Computed values

## gas-phase reaction NbH3Cp2 → NbH2Cp2 + H
a collision-limit estimate on ωB97M-V//PBE0-D3(BJ) with Lindemann falloff results
remark: not checked against measurements
log10 of an upper bound on the rate constant in s⁻¹ at 300 °C, in 100 Pa of N₂: -5.7

## gas-phase reaction Al(CH3CH(CH2)CH3)2(N(CH3)2) → Al(CH3CH(CH2)CH3)2 + N(CH3)2
a collision-limit estimate on ωB97M(2)//PBE0-D3(BJ) with Lindemann falloff results
remark: not checked against measurements
log10 of an upper bound on the rate constant in s⁻¹ at 300 °C, in 100 Pa of N₂: -16.9

## gas-phase reaction CH3CHNCH3 → CH3CHN + CH3
a collision-limit estimate on r²SCAN-D4//PBE0-D3(BJ) with Lindemann falloff results
remark: not checked against measurements
log10 of an upper bound on the rate constant in s⁻¹ at 300 °C, in 100 Pa of N₂: -7.1

## gas-phase reaction ZrCl4 → ZrCl3 + Cl
a collision-limit estimate on PBE0-D3(BJ) with Lindemann falloff results
remark: not checked against measurements
log10 of an upper bound on the rate constant in s⁻¹ at 300 °C, in 100 Pa of N₂: -26.1

## gas-phase reaction Zn(C2H5)(hfac) → Zn(C2H5) + hfac, hfac: hexafluoroacetylacetonate
a collision-limit estimate on r²SCAN-D4//PBE0-D3(BJ) with Lindemann falloff results
remark: not checked against measurements
log10 of an upper bound on the rate constant in s⁻¹ at 300 °C, in 100 Pa of N₂: -18.0

## gas-phase reaction NbI3 → NbI2 + I
a collision-limit estimate on ωB97M-V//PBE0-D3(BJ) with Lindemann falloff results
remark: not checked against measurements
log10 of an upper bound on the rate constant in s⁻¹ at 300 °C, in 100 Pa of N₂: -11.3

## gas-phase reaction SiCl3F → SiCl2F + Cl
a collision-limit estimate on PBE0-D3(BJ) with Lindemann falloff results
remark: not checked against measurements
log10 of an upper bound on the rate constant in s⁻¹ at 300 °C, in 100 Pa of N₂: -24.9

## gas-phase reaction Al(iPr-amd)(CH3)2 → Al(CH3)2 + iPr-amd, iPr-amd: N,N'-diisopropylacetamidinate
a collision-limit estimate on CCSD(T)//PBE0-D3(BJ) with Lindemann falloff results
remark: not checked against measurements
log10 of an upper bound on the rate constant in s⁻¹ at 300 °C, in 100 Pa of N₂: -26.2

## gas-phase reaction ZrBr4 → ZrBr3 + Br
a collision-limit estimate on CCSD(T)//PBE0-D3(BJ) with Lindemann falloff results
remark: not checked against measurements
log10 of an upper bound on the rate constant in s⁻¹ at 300 °C, in 100 Pa of N₂: -20.1

## gas-phase reaction Al(MeCp)Cl2 → Al(MeCp)Cl + Cl
a collision-limit estimate on ωB97M-V//PBE0-D3(BJ) with Lindemann falloff results
remark: not checked against measurements
log10 of an upper bound on the rate constant in s⁻¹ at 300 °C, in 100 Pa of N₂: -26.9

## gas-phase reaction CHCCHCHCCH → CHCCHCHCC + H
a collision-limit estimate on CCSD(T)//PBE0-D3(BJ) with Lindemann falloff results
remark: not checked against measurements
log10 of an upper bound on the rate constant in s⁻¹ at 300 °C, in 100 Pa of N₂: -32.1

## gas-phase reaction cyclo[CH2CH2CH2CH2CH2] → cyclo[CH2CH2CH2CH2CH] + H
a collision-limit estimate on ωB97M-V//PBE0-D3(BJ) with Lindemann falloff results
remark: not checked against measurements
log10 of an upper bound on the rate constant in s⁻¹ at 300 °C, in 100 Pa of N₂: -18.5

## gas-phase reaction Al(C2H5)2I → Al(C2H5)2 + I
a collision-limit estimate on ωB97M(2)//PBE0-D3(BJ) with Lindemann falloff results
remark: not checked against measurements
log10 of an upper bound on the rate constant in s⁻¹ at 300 °C, in 100 Pa of N₂: -17.0

## gas-phase reaction CH2CHCHCHCCH → CH2CHCHCCCH + H
a collision-limit estimate on PBE0-D3(BJ) with Lindemann falloff results
remark: not checked against measurements
log10 of an upper bound on the rate constant in s⁻¹ at 300 °C, in 100 Pa of N₂: -19.1

## the gas-phase reaction MoOCl2 → MoCl2 + O
a collision-limit estimate on CCSD(T)//PBE0-D3(BJ) with Lindemann falloff results
remark: not checked against measurements
log10 of an upper bound on the rate constant in s⁻¹ at 300 °C, in 100 Pa of N₂: -44.7

## gas-phase reaction SiH3N(CH3)2 → SiH2N(CH3)2 + H
a collision-limit estimate on CCSD(T)//PBE0-D3(BJ) with Lindemann falloff results
remark: not checked against measurements
log10 of an upper bound on the rate constant in s⁻¹ at 300 °C, in 100 Pa of N₂: -17.3

## gas-phase reaction (CH3)2NNH2 → CH3NNH2 + CH3
a collision-limit estimate on r²SCAN-D4//PBE0-D3(BJ) with Lindemann falloff results
remark: not checked against measurements
log10 of an upper bound on the rate constant in s⁻¹ at 300 °C, in 100 Pa of N₂: -3.0

## gas-phase reaction Al(MeCp)(CH3)2 → Al(MeCp)(CH3) + CH3
a collision-limit estimate on CCSD(T)//PBE0-D3(BJ) with Lindemann falloff results
remark: not checked against measurements
log10 of an upper bound on the rate constant in s⁻¹ at 300 °C, in 100 Pa of N₂: -10.5

## gas-phase reaction CH3CCN(CH3)CH3 → CH3N(CH3)CCCH2 + H
a collision-limit estimate on r²SCAN-D4//PBE0-D3(BJ) with Lindemann falloff results
remark: not checked against measurements
log10 of an upper bound on the rate constant in s⁻¹ at 300 °C, in 100 Pa of N₂: -13.6

## gas-phase reaction WO2F2 → WOF2 + O
a collision-limit estimate on ωB97M(2)//PBE0-D3(BJ) with Lindemann falloff results
remark: not checked against measurements; the products need a change of spin
log10 of an upper bound on the rate constant in s⁻¹ at 300 °C, in 100 Pa of N₂: -45.0

## gas-phase reaction Al(N(CH3)2)2F → Al(N(CH3)2)2 + F
a collision-limit estimate on PBE0-D3(BJ) with Lindemann falloff results
remark: not checked against measurements
log10 of an upper bound on the rate constant in s⁻¹ at 300 °C, in 100 Pa of N₂: -40.9

## gas-phase reaction AlFI2 → AlI2 + F
a collision-limit estimate on ωB97M-V//PBE0-D3(BJ) with Lindemann falloff results
remark: not checked against measurements
log10 of an upper bound on the rate constant in s⁻¹ at 300 °C, in 100 Pa of N₂: -42.3

## gas-phase reaction CH3CH(CH3)NCHCHO → CH3CHNCHCHO + CH3
a collision-limit estimate on ωB97M-V//PBE0-D3(BJ) with Lindemann falloff results
remark: not checked against measurements
log10 of an upper bound on the rate constant in s⁻¹ at 300 °C, in 100 Pa of N₂: -7.4

## the gas-phase reaction CH3C(O)CHO → OCHCO + CH3
a collision-limit estimate on ωB97M-V//PBE0-D3(BJ) with Lindemann falloff results
remark: not checked against measurements
log10 of an upper bound on the rate constant in s⁻¹ at 300 °C, in 100 Pa of N₂: -12.7

## the gas-phase reaction CH3NCO → CH3 + NCO
a collision-limit estimate on PBE0-D3(BJ) with Lindemann falloff results
remark: not checked against measurements
log10 of an upper bound on the rate constant in s⁻¹ at 300 °C, in 100 Pa of N₂: -17.9

## gas-phase reaction SiF2I2 → SiF2I + I
a collision-limit estimate on r²SCAN-D4//PBE0-D3(BJ) with Lindemann falloff results
remark: not checked against measurements
log10 of an upper bound on the rate constant in s⁻¹ at 300 °C, in 100 Pa of N₂: -11.5

## the gas-phase reaction ZrI4 → ZrI3 + I
a collision-limit estimate on ωB97M(2)//PBE0-D3(BJ) with Lindemann falloff results
remark: not checked against measurements
log10 of an upper bound on the rate constant in s⁻¹ at 300 °C, in 100 Pa of N₂: -13.7

## gas-phase reaction CH3NHCCH → CHCNH + CH3
a collision-limit estimate on PBE0-D3(BJ) with Lindemann falloff results
remark: not checked against measurements
log10 of an upper bound on the rate constant in s⁻¹ at 300 °C, in 100 Pa of N₂: -7.1

## gas-phase reaction MoBr4 → MoBr3 + Br
a collision-limit estimate on r²SCAN-D4//PBE0-D3(BJ) with Lindemann falloff results
remark: not checked against measurements
log10 of an upper bound on the rate constant in s⁻¹ at 300 °C, in 100 Pa of N₂: -11.4

## gas-phase reaction SiH3OC(CF3)(CHC(CF3)(O)) → SiH2OC(CF3)(CHC(CF3)(O)) + H
a collision-limit estimate on PBE0-D3(BJ) with Lindemann falloff results
remark: not checked against measurements
log10 of an upper bound on the rate constant in s⁻¹ at 300 °C, in 100 Pa of N₂: 1.8

## gas-phase reaction SiBrCl3 → SiBrCl2 + Cl
a collision-limit estimate on PBE0-D3(BJ) with Lindemann falloff results
remark: not checked against measurements
log10 of an upper bound on the rate constant in s⁻¹ at 300 °C, in 100 Pa of N₂: -23.1

## the gas-phase reaction RuOF2 → RuF2 + O
a collision-limit estimate on PBE0-D3(BJ) with Lindemann falloff results
remark: not checked against measurements; a ground state's spin is unsure; spin-orbit coupling is treated only roughly; the products need a change of spin
log10 of an upper bound on the rate constant in s⁻¹ at 300 °C, in 100 Pa of N₂: -21.9